[r2SCAN meta-GGA] monoclinic AgAu4 in C2/m: L* = 87, a* coordinate in CIELAB color space = 14, yellowness (b*) = 27, metric chroma C*ab = 31